Calculated properties

1. free-standing (010) slab of polar orthorhombic (Pca21) ZrO2 with 6 cation layers, polar axis c, with 1 × (3 O replaced by 2 N) on each face per 27 Å² cell: r2SCAN+rVV10 (remark: not checked against measurements) spacing between cation layers 1 and 2 (counted from the surface, mean of both faces) 2.123 Å, spacing between cation layers 2 and 3 (counted from the surface, mean of both faces) 2.701 Å, spacing between cation layers 3 and 4 (counted from the surface, mean of both faces) 2.336 Å